Computed values

formula	space group	method	remark	result
Na4Pt2S2SeTe	Cm	DFT-PBEsol	doubtful	mean electron effective mass 0.35 electron masses
InO	Immm	DFT-PBEsol	without LO-TO splitting	highest zone-center phonon frequency 515 cm⁻¹